{"compound": "alpha-NbPd₃", "method": "r²SCAN", "density of states within about 0.2 eV of the Fermi level [states/eV per atom]": 0.450, "mean Fermi velocity [10⁵ m/s]": 4.745, "Drude plasma energy (mean over directions) [eV]": 4.532, "Drude plasma energy (in the basal plane) [eV]": 4.927, "Drude plasma energy (along c) [eV]": 3.613, "resistivity times mean free path, ρλ (mean over directions) [10⁻¹⁶ Ω m²]": 13.35}
{"compound": "Ta₂WIr", "space_group": "P4/mmm, No. 123", "method": "r²SCAN", "density of states within about 0.2 eV of the Fermi level [states/eV per atom]": 0.584, "shear modulus (Hill average) [GPa]": 91.69, "Young's modulus (Hill average) [GPa]": 247.5, "elastic constant C11 [GPa]": 375.3, "elastic constant C12 [GPa]": 255.6, "elastic constant C13 [GPa]": 190.6}
{"compound": "GaScIn₂N₄", "space_group": "I4̄m2, No. 119", "method": "GGA-PBEsol", "density of states within about 0.2 eV of the Fermi level [states/eV per atom]": 0.013}
{"compound": "CsCl-type RuGa", "method": "GGA-PBE", "density of states within about 0.2 eV of the Fermi level [states/eV per atom]": 0.944, "mean Fermi velocity [10⁵ m/s]": 4.594}
{"compound": "MoWSi4", "space_group": "Cmmm", "method": "GGA-PBEsol", "remark": "doubtful", "density of states within about 0.2 eV of the Fermi level [states/eV per atom]": 0.084}
{"compound": "Ge₂SiC", "space_group": "P4̄m2, No. 115", "method": "r2SCAN+rVV10", "density of states within about 0.2 eV of the Fermi level [states/eV per atom]": 0.043}
{"compound": "SrIr2", "space_group": "Fd-3m", "method": "WC", "density of states within about 0.2 eV of the Fermi level [states/eV per atom]": 1.017}
{"compound": "A15 Zr₃Au", "space_group": "Pm3̄n, No. 223", "method": "GGA-PBEsol", "density of states within about 0.2 eV of the Fermi level [states/eV per atom]": 1.053}